We ran r2SCAN+SOC on rock-salt YS (Fm-3m) and found that its D(E) averaged from about 0.2 eV below to about 0.2 eV above E_F is 0.439 states/eV per atom and its mean carrier speed at the Fermi energy is 9.018 10⁵ m/s.

When Nb4Zr (C2/m) is calculated with vdW-DF2, the mean atomic volume is 20.1 A^3/atom.